Computed values

Calculations on the band of the Ga-O stretch of OH bonded to Ga (the lower in wavenumber of 2 such; one mode per cell) at the reacting site before the step O-GaMe2* + H2O → O-GaMe(OH)* + CH4 (earlier: GaMe3 binds at O-H and loses Me as CH4) on a-InGaZnO4 surface at a coverage of 6.9 OH/nm² (in-plane cell area of 1.2 nm²) with DFT-PBEsol (remark: one small patch, and a learned potential made the glass) yield a mean length of the bonds involved in the stretch of 1.826 Å.